{"compound": "(101)-oriented alpha-cristobalite SiO2 with a silanol number of 4.9 OH/nm2 (all single silanols)", "system": "reaction O-SiMe(NMe2)2* + H2O → O-SiMe(NMe2)(OH)* + HNMe2 (co-reactant's ligand exchange; following O-H* + SiMe(NMe2)3 → O-SiMe(NMe2)2* + HNMe2; the grafted Si is bonded to one O of the surface), 1.63 nm² cell", "method": "RPBE//r2SCAN+rVV10", "remark": "not checked against measurements", "adsorption energy before reaction (negative if bound) [eV]": -0.33, "reaction energy (from the separated reactants to the separated products) [eV]": -0.50, "reaction energy (from the separated reactants to the separated products, at the best site found) [eV]": -0.79}